When an O atom (in O3; bonded to 2 O) of reacted O3 (turned into CH3O3 (with CH3 from the slab, on Si)) on α-cristobalite SiO2(101) surface with 2.4 OSi(CH3)3 and 2.4 OH groups per nm² (at a coverage of 0.61/nm²) is calculated with r2SCAN ΔSCF on r2SCAN+rVV10 geometries (remark: its lab check passed, but had no case like this; one of several forms of this termination; other products may be lower), the O 1s core-level shift excluding final-state screening, relative to the same line of the substrate is 3.07 eV. When an O atom (in O2; bonded to O, and to 2 Hf of the surface; O-O 1.40 Å, O-surface Hf 2.19 to 2.30 Å) of reacted O3 (split into O2 (on Hf) and O (on Hf and O)) on bare monoclinic HfO2(001) (coverage 0.95 per nm²) is calculated with r2SCAN ΔSCF on r2SCAN+rVV10 geometries (remark: not checked against measurements; the surface is metastable, as it has a lower form; other products may be lower), the initial-state part of the O 1s XPS chemical shift relative to oxygen bonded to one neighboring oxygen in O3 vapor is -0.31 eV. When an O atom (bonded to Mo, and to Al of the surface) of intact adsorbed MoOCl4 on pristine α-Al2O3(0001) (at a coverage of 0.73/nm²) is calculated with r2SCAN ΔSCF on r2SCAN+rVV10 geometries (remark: not checked against measurements; partly dissociated, with a bond stretched by over 18%; a bond of the surface opens), the initial-state component of the O 1s binding energy shift with respect to O bound to Mo in gaseous MoOCl4 is -0.51 eV. When an O atom (bonded to 2 Si at 1.63 to 1.67 Å with an angle of 127°; 3.3 Å from the defect's centre; 0.9 Å into the amorphous SiO2 from the interface) at a Si dangling bond (backed by three Si, a centre of the Pb family) (charge 0; spin moment 1 μB; 0.9 Å into the Si from the interface) in a stack of SiO2 on Si(110) is calculated with PBEsol ΔSCF on HSE06 geometries (remark: atoms' shifts narrowly missed their lab check; one small model of the interface), the initial-state (IS) core-level shift ΔEIS of O 1s, with the mean binding energy inside the defect-free amorphous SiO2 taken as zero is 0.03 eV and the final-state shift ΔEFS(O 1s) vs. the mean line inside a-SiO2 without the defect is -1.08 eV.